We ran HSE on Zn incorporated on the In sublattice in In1 Mn1 Rh2 (#225) (substituted fraction x = 1/8) (remark: not the ground state) and found that its DOS within ~0.4 eV of E_F is 0.302 states/eV per atom, its spin polarization near the Fermi level is -13.96 %, its total spin magnetic moment of the cell is 39.7 μ_B and its maximum atom-resolved spin moment is 4.357 μ_B. When a neutral Li interstitial in Pt3SeS3Te2 (P3m1) (36-atom cell) is calculated with vdW-DF-C09, the DOS within ~0.4 eV of E_F is 0.325 states/eV per atom. We ran GGA-PBEsol on B incorporated on the C sublattice in antiperovskite Ni3ZnC (substituted fraction x = 1/8) and found that its DOS within ~0.4 eV of E_F is 0.682 states/eV per atom. When B1 cadmium(II) selenide is calculated with OFR2, the DOS within ~0.4 eV of E_F is 0.321 states/eV per atom.